Calculated properties

Calculations on Br2Cl4TeTl2 (I4/mmm, tetragonal) with HSE06 hybrid DFT yield a calculated smallest direct gap of 3.252 eV. Calculations on Al3As7Ga4 (R3, rhombohedral) with vdW-DF-C09 (remark: doubtful: the result may owe much to the strain of another method's geometry) yield a calculated smallest direct gap of 1.123 eV. Calculations on C7H7ClO4 (P-1, triclinic) with DFT-LDA yield a calculated smallest direct gap of 2.784 eV. With HSE06+D3, we obtain for SrAl2SnO6 (P-3m1) a calculated smallest direct gap of 2.903 eV, a G_Hill of 58.48 GPa, an E_VRH of 156.4 GPa, an elastic stiffness constant C11 of 188.1 GPa, an elastic stiffness constant C12 of 111.4 GPa and an elastic stiffness constant C13 of 155.2 GPa. Calculations on CdGePSb (I212121, orthorhombic) (keeping the CdGePAs lattice) with r2SCAN meta-GGA yield a calculated smallest direct gap of 0.566 eV. With GLLB-SC, we obtain for As4Si3 (P-43m, cubic) (under uniaxial strain of -1.5% in the [111] direction) a calculated smallest direct gap of 0.867 eV. With DFT (PBEsol), we obtain for AgCdCuGeSe2Te2 (P1, triclinic) (under uniaxial strain of -1% in the [010] direction) (remark: doubtful: the gap is so narrow that the bands may be crossed or inverted) a calculated smallest direct gap of 0.048 eV. Calculations on MgS3Zn2 (I-4m2, tetragonal) with HSE06@PBE yield a calculated smallest direct gap of 3.652 eV. Calculations on Mg3P2O8 (Cmce) (on the lattice of Mg3V2O8) with DFT (PBEsol) yield a calculated smallest direct gap of 4.276 eV. With r²SCAN+D3(BJ), we obtain for CdCu2Ga2S6Zn (P1, triclinic) ((001)-plane biaxial strain: -1.2%) a calculated smallest direct gap of 0.914 eV. With r2SCAN meta-GGA, we obtain for an atomically thin sheet of indium monoselenide a calculated smallest direct gap of 2.007 eV. Calculations on AsBCdO5 (P3121, trigonal) with SCAN+rVV10 yield a calculated smallest direct gap of 2.215 eV. With HSE06 hybrid DFT, we obtain for LaPPbSe (R3m, rhombohedral) a calculated smallest direct gap of 1.780 eV and a mh* (harmonic average over directions) of 0.243 m0. Calculations on Cu4GeHg2S4Se4Si (P1, triclinic) (pressure: 2 GPa) with HSE06 hybrid DFT yield a calculated smallest direct gap of 1.157 eV. Calculations on CdCsLaTe3 (Cmcm, orthorhombic) (+1.5% [100] uniaxial strain, lateral dimensions fixed) with B3LYP yield a calculated smallest direct gap of 2.861 eV. Calculations on Mg6S5Te (R3, rhombohedral) with B3LYP yield a calculated smallest direct gap of 4.115 eV.